Calculated properties

HSE06 run on tetragonal Cu5Pt7 [P4mm], silver-on-copper substitution (site 3 of 5), x_Ag = 20% finished: density of states within about 0.4 eV of the Fermi level = 0.569 states/eV per atom
HSE06 run on C15 Fe2Hf [Fd-3m] finished: density of states within about 0.4 eV of the Fermi level = 0.295 states/eV per atom, spin polarisation near the Fermi level = 48.07 %, largest spin moment on one atom = 2.935 μB
PBEsol run on tetragonal PbPd2Sc2 [P4/mbm], neutral lead-site vacancy, 30-site supercell finished: density of states within about 0.4 eV of the Fermi level = 0.605 states/eV per atom
r2SCAN run on orthorhombic Sn3In3Ag2 [C222] finished: density of states within about 0.4 eV of the Fermi level = 0.364 states/eV per atom
r2SCAN run on tetragonal Pd4Rh2La2B [P4/mmm], neutral palladium-site vacancy (13-fold site), 36-site supercell finished: density of states within about 0.4 eV of the Fermi level = 0.190 states/eV per atom
HISS run on hexagonal Cu3SrGe2 [P6_3/mmc], nickel-on-copper substitution (7-fold site), 1 in every 18 substituted finished: density of states within about 0.4 eV of the Fermi level = 0.322 states/eV per atom
r²SCAN+SOC run on hexagonal Sn2NiY6 [P-62m] finished: density of states within about 0.4 eV of the Fermi level = 1.231 states/eV per atom
HSEsol run on VRh3 [Pm-3m], Ti substituting for V, 12.5% Ti finished: density of states within about 0.4 eV of the Fermi level = 0.409 states/eV per atom
PBEsol run on tetragonal Ga12AgY3 [P4/mmm], neutral gallium-site vacancy (site 1 of 5), 32-site supercell finished: density of states within about 0.4 eV of the Fermi level = 0.367 states/eV per atom
HSE06 run on tetragonal Nb5Te4 [I4/m], tungsten-on-niobium substitution (7-fold site), 1 in every 15 substituted finished: density of states within about 0.4 eV of the Fermi level = 0.470 states/eV per atom
HSE06 run on ZrTi3Mn2 [P4/mmm] finished: density of states within about 0.4 eV of the Fermi level = 0.607 states/eV per atom, shear modulus (Hill average) = 67.21 GPa, Young's modulus (Hill average) = 174.5 GPa, elastic constant C11 = 299.0 GPa, elastic constant C12 = 80.08 GPa, elastic constant C13 = 83.49 GPa
LDA run on monoclinic Cr2NbSe6 [C2/m], neutral boron at an interstitial site, 27-site supercell finished: density of states within about 0.4 eV of the Fermi level = 0.469 states/eV per atom, spin polarisation near the Fermi level = 42.56 %, net spin moment of the cell = 15.92 μB, largest spin moment on one atom = 2.942 μB
HSE06 run on orthorhombic Cu2CaO3 [Pmmn], cobalt-on-calcium substitution, 1 in every 8 substituted (remark: doubtful: the cell isn't fully relaxed) finished: density of states within about 0.4 eV of the Fermi level = 0.000 states/eV per atom, net spin moment of the cell = 5 μB, largest spin moment on one atom = 2.633 μB
rVV10 run on monoclinic Pt2S2SeTe [Cm], neutral sulfur-site vacancy (site 2 of 4), 36-site supercell finished: density of states within about 0.4 eV of the Fermi level = 0.326 states/eV per atom
optB88-vdW run on Sr2MgIn7 [P-4m2], Zn substituting for In (site 2 of 5), 1 in 28 finished: density of states within about 0.4 eV of the Fermi level = 0.297 states/eV per atom
SG4 run on hexagonal TiHfAsP [P-6m2] finished: density of states within about 0.4 eV of the Fermi level = 0.340 states/eV per atom